We ran a collision-limit estimate on ωB97M-V//PBE0-D3(BJ) on the gas-phase reaction [CuEt]2 → 2 CuEt (remark: not checked against measurements; unsure, as CCSD(T) disagrees; the dimer is a loose pair) and found that its log10 of an upper bound on the high-pressure rate constant in s⁻¹ at 200 °C is 6.7, its log10 of an upper bound on the high-pressure rate constant in s⁻¹ at 300 °C is 8.9 and its log10 of an upper bound on the high-pressure rate constant in s⁻¹ at 400 °C is 10.3. When the gas-phase dissociative ionization e⁻ + Me2SO2 → CH3SO2 + CH3⁺ + 2 e⁻ (parent molecule: dimethyl sulfone) is calculated with PBE0-D3(BJ)//ωB97X-D3(BJ) (remark: not checked against measurements), the reaction threshold energy from thermochemistry at 0 K is 12.91 eV. We ran GGA-PBEsol on wurtzite Al0.67Sc0.33N alloyed with Gd at 4.17% of the cation sites (stress-free, one quasi-random Al30Sc16Gd2N48 cell) and found that its √(C_33^D/ρ) is 7.96 km/s. We ran LAK ΔSCF on r²SCAN geometries on an O atom (bonded to 4 Al at 1.78 to 1.95 Å; 3.3 Å into the amorphous Al2O3 from the electrode's outer plane) in a stack of amorphous Al2O3 capacitor with W(110) electrodes and 6.2 excess O atoms per nm² (remark: atoms' shifts narrowly missed their lab check; one small model of the interface; the stack has a lower, rebuilt form; the oxide's binding energies are probably too high) and found that its O 1s binding energy relative to the Fermi level, calibrated to one measured line is 532.45 eV. We ran rev-vdW-DF2 on Ni(cyclo[CCHCHCHCH])(CH2CHCH2) adsorbed on Ni(111) and found that its minimum Ni-Ni bond length between adsorbate and surface is 2.39 Å, its shortest C–Ni bond length between adsorbate and surface is 1.97 Å, its longest Ni-C bond length in the adsorbate is 2.11 Å and its r_max(C–C), adsorbate-internal bonds is 1.48 Å. We ran HSE on In- and Nb-codoped o-ZrO2 (Pca2₁), In at 6.25% and Nb at 6.25% of the cation sublattice (stress-free, one quasi-random Zr28In2Nb2O64 cell, single domain, axis 1 the long one and 3 along the polarization as counted from fluorite) (remark: not checked against measurements) and found that its second-order elastic constant C44 is 86 GPa, its second-order elastic constant C55 is 75 GPa and its second-order elastic constant C66 is 114 GPa. When the gas-phase reaction Ta(NMe2)5 + HF → TaF(NMe2)4 + HNMe2 is calculated with PBE0-D3(BJ) (remark: not checked against measurements; the reactants first form a complex; the barrier from the reactants' complex may be much higher), the enthalpy of activation at 298 K (one step, relative to separated reactants) is -42.3 kJ mol⁻¹ and the S(TS) − ΣS(separated reactants) at 298 K and 1 bar, one step is -142 J/(mol K). When gold incorporated on the zinc sublattice in GaInO4Zn (No. 160) (ordered model, charge +1) is calculated with HSE (remark: its small supercell probably lowers the symmetry), the on-site force constant of Au along the softest direction is 9.1 eV/Å², the intermediate principal value of the onsite force-constant tensor Φ_ii of the gold atom is 35.4 eV/Å² and the largest eigenvalue of the on-site force-constant matrix of Au is 35.9 eV/Å². When gaseous BBr3(py) (name: tribromo(pyridine)boron) is calculated with binary-encounter-Bethe (BEB) theory on Hartree-Fock orbitals with an ωB97M-V threshold (remark: not checked against measurements), the σ_max (total electron-impact ionization) is 25.1 Å² and the energy of the electron-impact ionisation cross-section maximum is 68 eV. We ran r²SCAN on an In atom (neighbours O at 2.06, 2.17, 2.18, 2.27, 2.30 and 2.45 Å; nearest metal Zn at 2.99 Å; 5.89 Å from the defect) at an O vacancy (charge +1; the missing O was bonded to 2 In and 1 Ga; nearest metals In at 2.3 Å, In at 2.4 Å, Ga at 2.9 Å, In at 3.0 Å and Zn at 3.4 Å) in amorphous multicomponent oxide with In, Ga and Zn cations in a mole ratio of 2:3:1 (remark: a learned potential made the glass; it may ionize in a larger cell; this form is never the stable one in HSE06) and found that its s-orbital spin population in the atom's PAW sphere is 0.005 electrons, its p spin population ρ_p inside the atom's PAW sphere is 0.001 electrons and its d contribution to the atomic spin moment inside the PAW sphere is 0.000 electrons. When interstitial Sc in diamond cubic Si (Fd-3m) (net spin 1 μB at charge +2 and 2 μB at charge +1) is calculated with r²SCAN (remark: the spin is unsure; such values missed their lab check), the luminescence band width at 0 K for capture of an electron by the defect with charge +2 is 0.08 eV and the luminescence band width at 0 K for capture of a hole by the defect with charge +1 is 0.09 eV. When the gas-phase protolysis Pt(acac)2 + HI → Pt(acac)I + Hacac (Hacac: acetylacetone (enol), acac: acetylacetonate) is calculated with ωB97X-D3(BJ), the entropy change from separated reactants to the transition state on the singlet potential energy surface at 298 K and 1 bar is -139.3 J/(mol K) and the ZPE contribution to ΔH‡ relative to the separated reactants on the singlet surface is 11.9 kJ mol⁻¹. When the gas-phase dissociative ionization e⁻ + SiMe3(iBu) → SiMe2(iBu)⁺ + CH3 + 2 e⁻ is calculated with B2GP-PLYP-D3(BJ)//ωB97X-D3(BJ) (remark: not checked against measurements), the reaction threshold energy from thermochemistry at 0 K is 9.74 eV. We ran r²SCAN+rVV10 on HfO2:Si (polar orthorhombic, Pca2_1) with Si on 6.25% of cation sites and 1.56% of O sites vacant, the vacancies uncompensated (stress-free, one quasi-random Hf30Si2O63 cell) and found that its Si effective coordination number is 5.3, its average bond length l_av of Si is 1.798 Å, its Hf effective coordination number is 6.4, its average bond length l_av of Hf is 2.119 Å, its O effective coordination number is 3.1 and its average bond length l_av of O is 2.082 Å. When the step along [010] on the (100) surface of Rh (Fm-3m) (unreconstructed, one layer high) is calculated with GGA-PBEsol (remark: the same calculation in r2SCAN+rVV10 missed its lab check), the step energy anisotropy β(this step)/β(step ∥ [011]) is 1.45 and the E_step per unit length (extrapolated to L → ∞ from terrace widths L = 5.7–13.2 Å) is 123.3 meV/Å. When CH3C-covered Si-terminated CoSi2(111) (1.12 nm² cell) is calculated with optB88-vdW//rev-vdW-DF2 (remark: not checked against measurements; the surface itself rearranges), the E_f per adsorbate at 3.6 nm⁻² (average, referenced to CH4(g) and H2(g)) is 2.28 eV, the E_f per adsorbate at 5.4 nm⁻² (average, referenced to CH4(g) and H2(g)) is 2.26 eV, the E_f per adsorbate at 6.3 nm⁻² (average, referenced to CH4(g) and H2(g)) is 2.25 eV, the E_f per adsorbate at 7.2 nm⁻² (average, referenced to CH4(g) and H2(g)) is 2.28 eV and the E_f per adsorbate at 8.1 nm⁻² (average, referenced to CH4(g) and H2(g)) is 2.28 eV. When an interstitial carbon atom in ordered In0.125Al0.875N (No. 8) (an ordered alloy) is calculated with r²SCAN, the Bader charge of the C atom in charge state +4 is 1.20 e, the Bader charge of the C atom in charge state +2 is 0.61 e, the Bader charge of the C atom in charge state +1 is -0.18 e, the Bader charge of the C atom in charge state 0 is -0.84 e, the Bader charge of the C atom in charge state -1 is -1.52 e and the Bader charge of the C atom in charge state -2 is -2.02 e. We ran r²SCAN on an O atom (bonded to 4 Ga; 3.00 Å from the defect) at an O vacancy holding two H (charge 0; as two H on metals; the missing O was bonded to 3 Ga; nearest metals Ga at 1.7 Å, Ga at 1.9 Å, Ga at 2.1 Å, Ga at 2.9 Å and Ga at 3.2 Å) in glassy Ga2O3 (remark: such values missed their lab check; a learned potential made the glass; the sign means little, as η is near 1) and found that its oxygen-17 quadrupolar coupling C_Q is 2.23 MHz and its electric field gradient asymmetry parameter is 0.97. When N on O's site in rutile GeO2 (P42/mnm) (charge +2, spin 1/2, about C1 symmetry, nucleus: O with 1 N at 1.41 Å and 3 Ge at 1.98 to 2.18 Å, 1.41 Å from the atom with the most spin) is calculated with r²SCAN on HSE06 geometries (remark: this charge is never the stable one), the quadrupolar coupling constant χ of oxygen-17 is -13.1 MHz and the Voronoi atomic spin population ρ is 0.058 electrons. When a C atom (bonded to 3 F and C) of intact adsorbed CF3COOH on dried amorphous SiO2, with strained, exposed Si and 1.4 free OH per nm² (coverage 0.69 per nm²) is calculated with PBEsol ΔSCF on r²SCAN+rVV10 geometries (remark: not checked against measurements; one small patch, and a learned potential made the glass; the surface is metastable, as it has a lower form; at best metastable, as a reacted form is lower; less sure, as electrons probably drifted into a level that the hole pulls down), the C 1s core-level shift (CLS) from the line of C with bonds to 3 F and to C in gas-phase CF3COOH is 0.60 eV. When an O atom (bonded to 3 In; 3.08 Å from the defect) at an O vacancy holding one H (charge -1; as H on metal; the missing O was bonded to 3 In and 1 Ga; nearest metals Ga at 1.6 Å, In at 2.2 Å, In at 2.4 Å, In at 2.5 Å and Ga at 3.4 Å) in amorphous multicomponent oxide with In, Ga and Zn cations in a mole ratio of 2:1:2 is calculated with r²SCAN (remark: not checked against measurements; a learned potential made the glass; it may ionize in a larger cell; metals trap two of the electrons, and in HSE06 such forms are almost never as stable as charge +1; includes a lasting rearrangement of the glass; without the cell's charged background, about 0.2 eV higher per unit of positive charge; with the core hole its sign may differ), the initial-state O 1s core-level binding energy shift relative to the O average in the defect-free film is -0.15 eV and the initial-state oxygen 1s core-electron binding energy minus that of the same atom without the defect is -0.08 eV. We ran TASK on r²SCAN geometries on Si3Ge:Al (P-4m2, [Al] = 3.8×10²⁰ cm⁻³, 1.04% of Si sites) (ordered alloy, periodic array of neutral dopants, site beside 2 Si and 2 Ge, at the undoped r2SCAN lattice, site symmetry mm2, no spin-orbit coupling) (remark: the same calculation in HSE06 missed its lab check; another form is close in energy, and other methods may prefer it) and found that its optical mass for E ∥ c in the rigid-band model of the undoped crystal at matched hole density is 0.293 mₑ and its m_opt,⊥c of the pristine host under rigid-band hole doping to the same carrier concentration is 0.296 mₑ. When Pt_Si in Mo3Si(110) (Si-terminated, top-plane site) is calculated with rev-vdW-DF2 (remark: this method missed its lab check on pure metals), the E_f(Pt_Si) with respect to solid Pt and Si is 1.18 eV and the ΔE_seg (this site minus the equivalent site at 3.2 Å depth) is 0.47 eV. When an In atom (bonded to 5 O at 2.03 to 2.18 Å) in amorphous In-Ga-Zn oxide (In:Ga:Zn = 4:1:1) (defect-free, quenched sample 4) is calculated with r²SCAN (remark: such values missed their lab check, which had only other elements; a learned potential made the glass), the C_Q (e²qQ/h) of ¹¹⁵In is 182 MHz and the electric field gradient asymmetry parameter is 0.84. When a Zn atom (bonded to 5 O; 3.68 Å from the defect) at interstitial H (charge +1; as a hydroxyl; nearest metals Ga at 2.4 Å, Zn at 2.5 Å, Zn at 2.5 Å, Zn at 2.6 Å and Zn at 2.8 Å) in amorphous Ga-Zn oxide (Ga:Zn = 1:2) is calculated with LAK on r²SCAN geometries (remark: such values missed their lab check; a learned potential made the glass; includes a lasting rearrangement of the glass), the QCC C_Q for Zn-67 is -19.6 MHz. We ran r²SCAN on Cu migration by the interstitial mechanism in HfO2 (Pca21) (path: the lowest for long-range travel along one line, charge +2) (remark: the supercell may bias an open shell's anisotropy; not checked against measurements) and found that its ΔP_min, lowest principal value of the transition-state elastic dipole tensor less the orientational average of the ground-state one (P > 0 for expansion) is -6.4 eV, its ΔP_2 (ΔP_1 ≤ ΔP_2 ≤ ΔP_3), principal values of the saddle-point elastic dipole minus the orientation-averaged ground-state dipole, positive = expansive is 0.5 eV and its max. principal value of the migration dipole tensor, transition state minus orientational average of the ground state (> 0 for expansion) is 15.2 eV. When the gas-phase dissociative ionization e⁻ + Hacac → CH3C(O)CHC(CH2)OH⁺ (rearranged) + H + 2 e⁻ (parent molecule: acetylacetone (enol)) is calculated with r²SCAN-D4//ωB97X-D3(BJ), the reaction threshold energy from thermochemistry at 0 K is 12.23 eV. When a single adatom of Ru on the Ir(111) substrate capped with one pseudomorphic Rh layer is calculated with r²SCAN+rVV10 (remark: not checked against measurements; the added element's arrangement is assumed), the lowest-barrier direction's hop activation energy is 0.202 eV. When the etch reaction NiCl2(s) + 2 Hhfac(g) → Ni(hfac)2(g) + 2 HCl(g) of NiCl2 in its bulk form (R-3m) is calculated with RPBE//r²SCAN+rVV10 (remark: only r2SCAN+rVV10 has a lab check's verdict; a structure isn't fully relaxed; another spin state is close in energy), the overall reaction energy per atom removed is 0.42 eV. When HfCl4 adsorbed on a full inhibitor layer of ethanol (bound by EtOH + OH* → C2H5O* + H2O; 4.7 per nm²), less one molecule per cell, on a-Ta2O5 (4.7 OH/nm²) (1.27 nm² cell) is calculated with rev-vdW-DF2//r²SCAN+rVV10 (remark: not checked against measurements; one patch of a glass that a learned potential made; the slab has a lower form), the molecular ΔE_ads (negative for binding) is -1.02 eV. When a 2-atom Au cluster on Ag(111) (lowest form found, unreacted with the surface) is calculated with RPBE (remark: the same calculation in r2SCAN+rVV10 missed its lab check), the energy released per atom when isolated adatoms aggregate into the cluster (positive if exothermic) is 0.01 eV, the detachment energy of one atom to an isolated adatom is 0.01 eV, the energy per atom relative to the bulk metal is 0.32 eV and the average binding energy per atom of the supported cluster, free-atom reference (positive = bound) is 2.13 eV. We ran ωB97M-V/SMD//B3LYP-D4 on the aqueous cleavage of the Si-N bond of Si(OH)-NH at a corner of the cage Si4(NH)6, whose other corners bear H (a cluster model of silicon nitride) by water (3 further explicit waters, in pure water, direct path with no adduct) (remark: this method missed its lab check) and found that its electronic energy of the pre-reaction complex with respect to the separated reactants is -51.4 kJ mol⁻¹, its electronic energy of the transition state relative to the separated reactants (Si-O forms and Si-N breaks) is -1.2 kJ/mol and its electronic energy of the post-reaction complex with respect to the separated reactants is -139.3 kJ mol⁻¹.